First-principles data

r2SCAN run on monoclinic Au2Zn8In in C2/m, #12 finished: interband ε2 (3 eV) = 10, interband ε2 (5 eV) = 2.4
r2SCAN run on hexagonal CaCuSi in P63/mmc, #194 finished: interband ε2 (3 eV) = 3.6, interband ε2 (5 eV) = 5.9
r2SCAN run on tetragonal Zr3Sn2 in P4/mbm, #127 finished: interband ε2 (0.5 eV) = 42, interband ε2 (0.75 eV) = 34, interband ε2 (1 eV) = 26, interband ε2 (1.25 eV) = 25, interband ε2 (1.5 eV) = 18, interband ε2 (2 eV) = 18
r2SCAN+rVV10 run on rhombohedral Y8Ge3PTe4 in R-3m, #166 finished: interband ε2 (3 eV) = 8.6, interband ε2 (5 eV) = 10
r2SCAN run on Mg4Ag3Sn in R-3m finished: interband ε2 (0.5 eV) = 54, interband ε2 (0.75 eV) = 41, interband ε2 (1 eV) = 32, interband ε2 (1.25 eV) = 38, interband ε2 (1.5 eV) = 42, interband ε2 (2 eV) = 24
r2SCAN run on rhombohedral Ca4Ag2AuIn in R-3m, #166 finished: interband ε2 (0.5 eV) = 167, interband ε2 (0.75 eV) = 79, interband ε2 (1 eV) = 23, interband ε2 (1.25 eV) = 9.1, interband ε2 (1.5 eV) = 5.4, interband ε2 (2 eV) = 3.9
r2SCAN run on tetragonal NbPd2Zn3 in P4/mmm, #123 finished: interband ε2 (3 eV) = 16, interband ε2 (5 eV) = 7.0
r2SCAN run on tetragonal La2PdCu3As4 in P-4m2, #115 finished: interband ε2 (0.5 eV) = 42, interband ε2 (0.75 eV) = 24, interband ε2 (1 eV) = 18, interband ε2 (1.25 eV) = 13, interband ε2 (1.5 eV) = 16, interband ε2 (2 eV) = 21
r2SCAN run on monoclinic La3Au4Al7 in C2/m, #12 finished: interband ε2 (0.5 eV) = 77, interband ε2 (0.75 eV) = 56, interband ε2 (1 eV) = 43, interband ε2 (1.25 eV) = 35, interband ε2 (1.5 eV) = 27, interband ε2 (2 eV) = 21
r2SCAN run on CaNiGe in I41md finished: interband ε2 (0.5 eV) = 63, interband ε2 (0.75 eV) = 52, interband ε2 (1 eV) = 37, interband ε2 (1.25 eV) = 24, interband ε2 (1.5 eV) = 17, interband ε2 (2 eV) = 11
r2SCAN run on tetragonal Mg4Sn5 in I4/mmm, #139 finished: interband ε2 (3 eV) = 7.9, interband ε2 (5 eV) = 1.9
r2SCAN run on orthorhombic CaNi5In7 in Imm2, #44 finished: interband ε2 (3 eV) = 17, interband ε2 (5 eV) = 8.4
r2SCAN run on rhombohedral Li6HgSn in R-3m, #166 finished: interband ε2 (3 eV) = 4.5, interband ε2 (5 eV) = 3.1
r2SCAN run on tetragonal BaMg6Ag2 in P4/mmm, #123 finished: interband ε2 (0.5 eV) = 71, interband ε2 (0.75 eV) = 56, interband ε2 (1 eV) = 37, interband ε2 (1.25 eV) = 32, interband ε2 (1.5 eV) = 23, interband ε2 (2 eV) = 13
r2SCAN run on tetragonal Sr2Pt3ZnGa4 in P-4m2, #115 finished: interband ε2 (3 eV) = 6.1, interband ε2 (5 eV) = 6.0
r2SCAN run on orthorhombic BaSn4Bi in Immm, #71 finished: interband ε2 (3 eV) = 7.7, interband ε2 (5 eV) = 5.6
r2SCAN run on orthorhombic Sc6Zn2Ga in Immm, #71 finished: interband ε2 (0.5 eV) = 70, interband ε2 (0.75 eV) = 46, interband ε2 (1 eV) = 39, interband ε2 (1.25 eV) = 31, interband ε2 (1.5 eV) = 27, interband ε2 (2 eV) = 15
r2SCAN run on tetragonal Ba2Pd4AgGa3 in P-4m2, #115 finished: interband ε2 (3 eV) = 8.2, interband ε2 (5 eV) = 4.4
r2SCAN run on BaAuInSn2 in I4mm finished: interband ε2 (0.5 eV) = 32, interband ε2 (0.75 eV) = 33, interband ε2 (1 eV) = 24, interband ε2 (1.25 eV) = 18, interband ε2 (1.5 eV) = 18, interband ε2 (2 eV) = 17
r2SCAN run on WCrMnGa in F-43m finished: interband ε2 (3 eV) = 37, interband ε2 (5 eV) = 12
r2SCAN run on tetragonal SrCa14Mg in P4/mmm, #123 finished: interband ε2 (3 eV) = 1.7, interband ε2 (5 eV) = 2.7
r2SCAN run on tetragonal MgMoRh6 in P4/mmm, #123 finished: interband ε2 (3 eV) = 23, interband ε2 (5 eV) = 6.0
r2SCAN run on hexagonal BaNi2Al9 in P6/mmm, #191 finished: interband ε2 (3 eV) = 19, interband ε2 (5 eV) = 5.9
r2SCAN run on rhombohedral Y2Pt2Zn15 in R-3m, #166 finished: interband ε2 (3 eV) = 14, interband ε2 (5 eV) = 6.6
r2SCAN run on ZrPd2Au2 in C2/m finished: interband ε2 (3 eV) = 16, interband ε2 (5 eV) = 8.1
r2SCAN run on tetragonal Zr6CuAl in I4/mmm, #139 finished: interband ε2 (0.5 eV) = 64, interband ε2 (0.75 eV) = 44, interband ε2 (1 eV) = 34, interband ε2 (1.25 eV) = 35, interband ε2 (1.5 eV) = 32, interband ε2 (2 eV) = 19
r2SCAN run on Hf5ZrIn6 in Immm finished: interband ε2 (0.5 eV) = 26, interband ε2 (0.75 eV) = 19, interband ε2 (1 eV) = 12, interband ε2 (1.25 eV) = 13, interband ε2 (1.5 eV) = 19, interband ε2 (2 eV) = 18
r2SCAN run on Zr3Pd2Zn4 in Cccm finished: interband ε2 (3 eV) = 11, interband ε2 (5 eV) = 8.5
r2SCAN run on cubic Tm4Os7Ge6 in Im-3m, #229 finished: interband ε2 (0.5 eV) = 34, interband ε2 (0.75 eV) = 30, interband ε2 (1 eV) = 23, interband ε2 (1.25 eV) = 18, interband ε2 (1.5 eV) = 24, interband ε2 (2 eV) = 14
r2SCAN run on HfTiRuIr in F-43m finished: interband ε2 (3 eV) = 21, interband ε2 (5 eV) = 14
r2SCAN run on NiPt2Zn3 in P4/mmm finished: interband ε2 (3 eV) = 9.8, interband ε2 (5 eV) = 6.9
r2SCAN run on tetragonal AgAu14Sn in P4/mmm, #123 finished: interband ε2 (3 eV) = 9.1, interband ε2 (5 eV) = 4.6